{"compound": "CoFeHf", "space_group": "Imma, no. 74", "method": "r2SCAN", "λ at the reflectance dip [nm]": 400, "dip reflectivity R_dip [%]": 53}
{"compound": "Cl6CoKNi", "space_group": "P312, no. 149", "method": "r2SCAN+U+rVV10", "3p-projected electron count per K site in the occupied bands": 6.0, "occupied K 3p band center relative to the valence band maximum [eV]": -11.60, "3d-projected electron count per Ni site in the occupied bands": 8.3, "occupied Ni 3d band center relative to the valence band maximum [eV]": -2.85, "3d-projected electron count per Co site in the occupied bands": 7.3, "occupied Co 3d band center relative to the valence band maximum [eV]": -2.53}
{"compound": "GaK6P5", "space_group": "Pmmn, no. 59", "method": "r2SCAN+rVV10", "E_f [eV atom⁻¹]": -0.55}
{"compound": "KCm2F8", "space_group": "C2/m", "method": "r2SCAN", "magnetic moment per Cm site [Bohr magnetons]": 6.03}
{"compound": "Ag3SrZn", "space_group": "P6_3/mmc, no. 194", "method": "r2SCAN", "bare Drude plasma energy [eV]": 4.94, "minimum unscreened plasma energy over polarizations [eV]": 4.85, "first (lowest) plasmon energy [eV]": 7.68, "−ε′/ε″ (633 nm)": 1.4, "opaque-surface solar absorptance α_sol [%]": 26, "visible light transmittance of a 10 nm film [%]": 38}
{"compound": "Ba2Mg2Ga", "space_group": "C2/c", "method": "r2SCAN", "5p-projected electron count per Ba site in the occupied bands": 6.0, "Ba 5p-band center vs. EF (occupied states) [eV]": -14.21, "4s-projected electron count per Ga site in the occupied bands": 1.7, "Ga 4s-band center vs. EF (occupied states) [eV]": -5.73, "4p-projected electron count per Ga site in the occupied bands": 3.7, "Ga 4p-band center vs. EF (occupied states) [eV]": -1.34}
{"compound": "N6Zn", "space_group": "P2_1/c, no. 14", "method": "r2SCAN + SOC", "r2SCAN Eg w/ SOC [eV]": 3.86}
{"compound": "InPaSe3", "space_group": "Cmcm, no. 63", "method": "r2SCAN+rVV10", "5s-projected electron count per In site in the occupied bands": 1.8, "occupied In 5s band center relative to the valence band maximum [eV]": -2.61, "5p-projected electron count per In site in the occupied bands": 1.0, "6d-projected electron count per Pa site in the occupied bands": 2.7, "5f-projected electron count per Pa site in the occupied bands": 1.6, "occupied Pa 5f band center relative to the valence band maximum [eV]": -1.52}
{"compound": "Ni2PdPt2", "space_group": "C2/m, no. 12", "method": "r2SCAN", "elastic stiffness C44 [GPa]": 91.9, "elastic stiffness C55 [GPa]": 67.6, "elastic stiffness C66 [GPa]": 101, "elastic stiffness C15 [GPa]": 18.4, "elastic stiffness C25 [GPa]": -1.8, "elastic stiffness C35 [GPa]": -29.4}
{"compound": "AgAuCa2", "space_group": "Amm2, no. 38", "method": "r2SCAN", "elastic shear modulus [GPa]": 17.7, "Young modulus [GPa]": 47.0, "Poisson's ratio σ": 0.33, "density ρ [g/cc]": 6.17, "bulk modulus (K) [GPa]": 44.7, "AU": 0.57}
{"compound": "C11H14N2O2", "space_group": "C2/c, no. 15", "method": "r2SCAN+rVV10", "ratio of bulk modulus to shear modulus": 1.82, "longitudinal wave velocity [km/s]": 4.42, "transverse sound velocity [km/s]": 2.49, "mean sound speed [km/s]": 2.77, "ΘD [K]": 404, "glass limit of κ_lat [W/(m·K)]": 1.3}
{"compound": "C32H28N4NiO8", "space_group": "P-1, no. 2", "method": "r2SCAN+rVV10", "magnetic moment [Bohr magnetons per atom]": 0.03}
{"compound": "Co3GaMo2", "space_group": "P6_3/mmc, no. 194", "method": "r2SCAN", "4p-projected electron count per Ga site in the occupied bands": 2.7, "Ga 4p-band center vs. EF (occupied states) [eV]": -3.97}
{"compound": "AsCrO6Pb", "space_group": "P312, no. 149", "method": "r2SCAN+U", "6s-projected electron count per Pb site in the occupied bands": 1.8, "occupied Pb 6s band center relative to the valence band maximum [eV]": -5.67, "6p-projected electron count per Pb site in the occupied bands": 0.8, "occupied Pb 6p band center relative to the valence band maximum [eV]": -4.14, "3d-projected electron count per Cr site in the occupied bands": 3.9, "occupied Cr 3d band center relative to the valence band maximum [eV]": -4.05}
{"compound": "Bi2CeSe6Tl3", "space_group": "C2/m, no. 12", "method": "r2SCAN+rVV10", "spin splitting between the valence band edges [eV]": 0.72, "onset of opposite-spin states above the bottom of the conduction band [eV]": 0.01}
{"compound": "C14H10FNO2", "space_group": "P-1", "method": "r2SCAN+rVV10", "hole effective mass along a direction 18° from [10−1] [m_0]": 5.0, "hole effective mass along a direction 8° from [111] [m_0]": 14, "hole effective mass along a direction 13° from [1−10] [m_0]": 17}
{"compound": "LaPdPt", "space_group": "Imma", "method": "r2SCAN", "abs(CQ) for Pd [MHz]": 185, "highest nuclear quadrupole resonance frequency of palladium [MHz]": 55.1}
{"compound": "MnPd3Ge2", "space_group": "Pnma", "method": "r2SCAN", "Mn 3d partial density of states at the Fermi level per eV per Mn atom": 0.37, "Pd 4d partial density of states at the Fermi level per eV per Pd atom": 0.17, "Ge 4s partial density of states at the Fermi level per eV per Ge atom": 0.050, "Ge 4p partial density of states at the Fermi level per eV per Ge atom": 0.29}
{"compound": "IrPt8", "space_group": "I4/mmm, no. 139", "method": "r2SCAN", "E_f [eV atom⁻¹]": 0.04}
{"compound": "CsBiBe2Cl8", "space_group": "R-3", "method": "HSE06", "calculated min. direct gap [eV]": 4.70, "calculated fundamental gap including spin–orbit effects [eV]": 3.37, "calculated smallest same-k valence-to-conduction gap with SOC [eV]": 3.37}
{"compound": "CdO5Se2", "space_group": "C2/c, no. 15", "method": "r2SCAN", "Vzz(Cd) [×10²¹ V/m²]": 2.33, "asymmetry parameter η of the Cd EFG tensor": 0.70, "Vzz(Se) [×10²¹ V/m²]": -37.4, "asymmetry parameter η of the Se EFG tensor": 0.50}
{"compound": "AsGeN2Ti4", "space_group": "P-6m2, no. 187", "method": "r2SCAN", "elastic shear modulus [GPa]": 104, "Young modulus [GPa]": 262, "Poisson's ratio σ": 0.26, "density ρ [g/cc]": 5.94, "bulk modulus (K) [GPa]": 181, "AU": 0.36}
{"compound": "La6MgCo2", "space_group": "C2/m", "method": "r2SCAN", "E_f [eV atom⁻¹]": -0.01}
{"compound": "F2MgO2", "space_group": "C2/m, no. 12", "method": "r2SCAN+rVV10", "elastic shear modulus [GPa]": 13.9, "Young modulus [GPa]": 35.2, "Poisson's ratio σ": 0.26, "density ρ [g/cc]": 2.40, "bulk modulus (K) [GPa]": 18.1, "AU": 11}
{"compound": "Ca2Ag5Zn2Al", "space_group": "P4/mbm", "method": "r2SCAN", "bare Drude plasma energy [eV]": 5.26, "minimum unscreened plasma energy over polarizations [eV]": 4.08, "first (lowest) plasmon energy [eV]": 9.26, "−ε′/ε″ (633 nm)": 2.1, "opaque-surface solar absorptance α_sol [%]": 18, "visible light transmittance of a 10 nm film [%]": 40}
{"compound": "N2NbZr", "space_group": "Pbcm, no. 57", "method": "r2SCAN", "real part of the relative permittivity at 633 nm": 9.6, "imaginary part of the relative permittivity at 633 nm": 10}
{"compound": "Cs2Po3Si", "space_group": "C2/m, no. 12", "method": "r2SCAN+rVV10", "mean Bader basin volume V_Bader of Cs [Å³]": 41.8, "mean Bader basin volume V_Bader of Si [Å³]": 20.3, "mean Bader basin volume V_Bader of Po [Å³]": 56.1}
{"compound": "AuCu2La6", "space_group": "Immm, no. 71", "method": "r2SCAN", "La 5d partial density of states at the Fermi level per eV per La atom": 1.13, "La 4f partial density of states at the Fermi level per eV per La atom": 0.12, "Cu 3d partial density of states at the Fermi level per eV per Cu atom": 0.087, "Au 5d partial density of states at the Fermi level per eV per Au atom": 0.097}
{"compound": "O8Ti4V", "space_group": "P1, no. 1", "method": "r2SCAN+U", "elastic stiffness C24 [GPa]": -15.0, "elastic stiffness C25 [GPa]": 2.2, "elastic stiffness C26 [GPa]": -1.6, "elastic stiffness C34 [GPa]": -14.8, "elastic stiffness C35 [GPa]": 27.7, "elastic stiffness C36 [GPa]": 0.8}
{"compound": "Fe5Co", "space_group": "P-3m1", "method": "r2SCAN + SOC", "Co orbital moment for magnetization along the c axis [Bohr magnetons]": 0.066, "μ_orb of Co (spins ∥ a) [Bohr magnetons]": 0.066}
{"compound": "Ni8As2P", "space_group": "C2/m", "method": "r2SCAN", "bare Drude plasma energy [eV]": 3.26, "minimum unscreened plasma energy over polarizations [eV]": 2.67, "first (lowest) plasmon energy [eV]": 20.36, "−ε′/ε″ (633 nm)": 0.21, "opaque-surface solar absorptance α_sol [%]": 42, "visible light transmittance of a 10 nm film [%]": 29}
{"compound": "Ag5Au4Zn", "space_group": "P-1, no. 2", "method": "r2SCAN", "mean Bader basin volume V_Bader of Ag [Å³]": 16.1, "mean Bader basin volume V_Bader of Au [Å³]": 19.3, "mean Bader basin volume V_Bader of Zn [Å³]": 12.6}